Computed values

Sb4S3SeTe2 (R3m), [11-20], [1-100] shear strain component = +5.4%
functional: rVV10
remark: without LO-TO splitting
maximum zone-center phonon frequency (no LO-TO splitting): 245 1/cm

In6LuScO2 (Fm-3m)
functional: MACE-MPA-0 (machine-learned potential)
remark: without LO-TO splitting
maximum zone-center phonon frequency (no LO-TO splitting): 1356 1/cm